Calculated properties

| compound | symmetry | method | result |
|---|---|---|---|
| Pt3CuB (platinum copper boride) | R-3m | r2SCAN | DOS at EF 0.48 per eV per atom |
| K2PbThTe4 (potassium lead thorium telluride) | P2/m | r²SCAN+rVV10 | effective mass of electrons 0.85 m_0 |
| Ba3Pd2Ag intermetallic | R-3c | r2SCAN | optical absorption per unit volume of a small spherical particle in water between 400 and 700 nm 25 μm²/μm³; optical absorption per unit volume of a small spherical particle in water between 700 and 1350 nm 8.6 μm²/μm³ |
| RbPtPaSe3 | Cmcm | r²SCAN+rVV10 | Vzz(Rb) 2.00 ×10²¹ V/m²; EFG asymmetry parameter η at the Rb site 0.90; magnitude of e²qQ/h at the Rb site 6.44 MHz; highest NQR transition frequency for Rb 3.63 MHz |
| Ba2In4Ga3Ge (barium indium gallium germanide) | P-4m2 | r2SCAN | resistivity × MFP, worst axis 86.5 ×10⁻¹⁶ Ω m² |
| beta-Y2NCl3 | - | r2SCAN | elastic constant C46 4.0 GPa |
| Zn2Ga5 | R-3m | r2SCAN | Zn 3d electron count per atom (filled states) 9.9; occupied Zn 3d band centre relative to EF -7.88 eV; Ga 4s electron count per atom (filled states) 1.3; occupied Ga 4s band centre relative to EF -5.82 eV; Ga 4p electron count per atom (filled states) 2.1; occupied Ga 4p band centre relative to EF -3.75 eV |
| RbNaZrBr6 (rubidium sodium zirconium bromide) | P-31c | r²SCAN+rVV10 | Rb 4p electron count per atom (filled states) 6.0; occupied Rb 4p band centre relative to the VBM -8.87 eV; Zr 4d electron count per atom (filled states) 2.4; Br 4p electron count per atom (filled states) 5.5; occupied Br 4p band centre relative to the VBM -1.10 eV |
| CaMg2In | Pmmn | r2SCAN | Drude plasma energy ħΩ_p 3.72 eV; square root of the mean-square Fermi velocity 6.32 ×10⁵ m/s; interconnect figure of merit ρλ 24.0 ×10⁻¹⁶ Ω m²; minimum plasma energy ħω_p 3.21 eV; ħω_p (max) 4.49 eV; figure of merit ρλ along the optimal transport axis 18.4 ×10⁻¹⁶ Ω m² |
| La3VN5 | I4/mcm | r2SCAN | La 5d electron count per atom (filled states) 1.4; occupied La 5d band centre relative to EF -2.14 eV; La 4f electron count per atom (filled states) 0.2; occupied La 4f band centre relative to EF -1.28 eV; V 3d electron count per atom (filled states) 3.2; occupied V 3d band centre relative to EF -2.64 eV |
| AgZn2WO6 | P1 | HSE06 | calculated band gap Eg 1.87 eV |
| Y11Ir5O28 | P1 | r2SCAN | Y 4d electron count per atom (filled states) 1.1; occupied Y 4d band centre relative to EF -3.90 eV; Ir 5d electron count per atom (filled states) 6.5; occupied Ir 5d band centre relative to EF -4.01 eV; O 2p electron count per atom (filled states) 4.9; occupied O 2p band centre relative to EF -3.67 eV |